Computed values

## AgAlS₂ (R-3m)
r2SCAN+rVV10 results
D_calc: 4.26 g/cm³
crystal binding energy relative to isolated atoms: 4.12 eV per atom
experiment: AgAlS2 (chalcopyrite, I-42d): density 3.94 g/cm³

## LiZnGa (P-6m2)
linear response in PBEsol results
λ_ep: 0.52

## Li2PtH2 (I4/mmm)
r2SCAN meta-GGA results
r2SCAN resistivity of a square wire of width 8 nm at 300 K: 9.9 μΩ-cm

## Sn₂(BF₄)F₃ (P3m1)
the Bethe-Salpeter equation (on r2SCAN's bands) results
E_b^BSE (lowest singlet exciton): 1.324 eV
E(first bright exciton) − E(S_1): 0.000 meV
total oscillator strength of the lowest bright exciton: 10.63 per nm³
f_osc (first bright exciton, optimal polarization): 15.9 per nm³
exciton singlet–triplet splitting: 1428.5 meV

## HgIn2Se4 (I-4)
the Wannier-Mott model (on r2SCAN's masses and permittivity) results
exciton Bohr radius (Wannier-Mott model): 47.8 Å
exciton binding energy in the hydrogenic Wannier model: 0.020 eV

## Ca₃Bi₂Ti₃O₁₂ (Ia-3d)
r2SCAN meta-GGA results
atomic volume: 14.1 A^3/atom

## InTa2S4 (R-3m)
r2SCAN+rVV10 results
maximum plasma frequency over all directions: 4.11 eV
plasma frequency spread Δω_p (max − min): 3.26 eV

## CdAlSbTe (Cc)
r2SCAN+rVV10 results
E_f: -0.34 eV per atom

## Mg₂RhPt (Fm-3m)
r2SCAN meta-GGA results
D_calc: 9.61 g/cm³
ΔE vs. competing phases: -12 meV atom⁻¹
crystal binding energy relative to isolated atoms: 4.37 eV per atom
DOS(E_F): 0.33 per eV per atom

## BeGa₂I₄ (P1)
r2SCAN+rVV10 results
atomic volume: 37.1 A^3/atom

## H₂OF₃ (P2)
r2SCAN+rVV10 results
atomic volume: 10.2 A^3/atom

## Ba₂PdAl₇ (P4mm)
r2SCAN meta-GGA results
magnetic moment per atom: 0.00 μB/atom

## MgPd₆Pb (Fm-3m)
r2SCAN meta-GGA results
magnetic moment per atom: 0.00 μB/atom

## Tl2CoPt3Se6 (P-3m1)
anisotropic Eliashberg theory in r2SCAN results
superconducting transition temperature from anisotropic Eliashberg theory with the r2SCAN functional: 0.0 K

## B₈S₁₅ (Cm)
r2SCAN meta-GGA results
magnetic moment per atom: 0.00 μB/atom

## Zn₄Ge₃Mo₃O₁₆ (Pmc2₁)
r2SCANh results
calculated E_g (direct): 2.91 eV
D_calc: 6.18 g/cm³